Calculated properties

Formula & Case & Method & Remark & Vertical CTL (0 → -1) referenced to the Si VBM [eV] & Energy gained by relaxing the defect in charge state -1 from the geometry of charge state 0 [eV] & Vertical CTL (-1 → 0) referenced to the Si VBM [eV] & Energy gained by relaxing the defect in charge state 0 from the geometry of charge state -1 [eV] & Mass-weighted distortion ΔQ (0/-1) [amu^½ Å] \\
\hline
a Si vacancy near the interface of SiO2 on Si(110) & 8.6 Å into the Si from interface 1, at a site bonded to 4 Si & DFT-HSE06 & one site in one model; this method missed its lab check & 0.98 & 0.22 & 0.54 & 0.21 & 3.8 \\